Sn$_2$ThN (P4/nmm), (001) surface plane | r2SCAN meta-GGA | surface energy: 0.65 J/m²
NbPTe (Immm), (011) surface plane | r²SCAN+rVV10 | surface energy: 0.49 J/m²
NbW3 (Immm), (110) surface | r2SCAN meta-GGA | surface energy: 3.54 J/m²
Mo$_2$Lu$_3$Li$_3$O$_{12}$ (Ia-3d), (110) surface plane | r²SCAN+U | surface energy: 0.95 J/m²
Ga$_6$Cu$_6$Zr (Immm), (013) surface plane | r2SCAN meta-GGA | surface energy: 1.47 J/m²
Mo$_3$Cr$_3$Ni$_4$Mg$_2$O$_{24}$ (Amm2), (001) surface plane | r2SCAN meta-GGA | surface energy: 0.78 J/m²
ZnCd$_2$BeAs$_8$ (C222), (100) surface plane | r²SCAN+rVV10 | surface energy: 0.54 J/m²
Pd$_3$NiO$_8$ (P4$_3$32), (210) surface plane, ISPIN = 1 | r2SCAN meta-GGA (remark: may be polar) | surface energy: 1.75 J/m²
YTiTaO6 (P312), (10-12) surface | r2SCAN meta-GGA | surface energy: 1.17 J/m²
GaNi$_8$Co$_7$ (P4/mmm), (112) surface plane | r2SCAN meta-GGA | surface energy: 2.35 J/m²
InGe$_2$O$_6$ (P-31m), (21-31) surface plane | r²SCAN+rVV10 | surface energy: 1.31 J/m²
MgZn2O3 (R3m), (10-11) surface | r2SCAN meta-GGA (remark: may be polar) | surface energy: 1.53 J/m²
Hf$_3$Se$_4$ (P6$_3$/m), (10-10) surface plane | r2SCAN meta-GGA | surface energy: 0.71 J/m²
NbNaTe₂(101̄0) surface (P6₃/mmc) | r2SCAN meta-GGA | surface energy: 0.45 J/m²
TiNbN2 (R-3m), (10-14) surface | r2SCAN meta-GGA | surface energy: 1.33 J/m²
PdBa$_4$As$_2$ (Cc), (010) surface plane | r²SCAN+rVV10 | surface energy: 0.71 J/m²
InZnAsTe (R3m), (01-15) surface plane | r²SCAN+rVV10 (remark: may be polar) | surface energy: 0.75 J/m²
ZnSb$_2$ (I4$_1$/amd), (101) surface plane | r2SCAN meta-GGA | surface energy: 0.45 J/m²
Cu$_2$SCl (I-42d), (112) surface plane | r2SCAN meta-GGA | surface energy: 0.36 J/m²
Cd$_5$Se$_4$S (P3m1), (11-21) surface plane | r²SCAN+rVV10 | surface energy: 0.51 J/m²
V$_2$Bi$_{24}$O$_{41}$ (P222), (100) surface plane | r2SCAN meta-GGA | surface energy: 0.67 J/m²
Tc$_4$ZrSc (P6$_3$mc), (11-22) surface plane | r2SCAN meta-GGA | surface energy: 2.59 J/m²
Sn$_6$Hg (Cmcm), (001) surface plane | r²SCAN+rVV10 (remark: may be polar) | surface energy: 0.61 J/m²
Bi$_3$AgO$_6$ (P2$_1$/c), (011) surface plane | r2SCAN meta-GGA | surface energy: 0.52 J/m²
PrK$_2$SbS$_4$ (P-1), (10-1) surface plane | r²SCAN+rVV10 | surface energy: 0.36 J/m²
ZnS$_2$ (zinc disulfide) (Pa-3), (201) surface plane | r2SCAN meta-GGA | surface energy: 0.43 J/m²
Zn$_9$Cu$_6$Mg$_2$Ca$_2$ (R-3m), (0001) surface plane | r2SCAN meta-GGA | surface energy: 1.06 J/m²
AlBe$_3$CuTe$_5$ (P1), (1-30) surface plane | r²SCAN+rVV10 | surface energy: 0.60 J/m²
In2AsP (P-4m2), (111) surface | r²SCAN+rVV10 | surface energy: 0.95 J/m²
PtKRb (Pnma), (111) surface plane | r²SCAN+rVV10 | surface energy: 0.41 J/m²
BiAlSe2 (R-3m), (01-15) surface | r2SCAN meta-GGA | surface energy: 0.27 J/m²
BeAg₂SiS₄(101) surface (I4̄) | r2SCAN meta-GGA | surface energy: 0.47 J/m²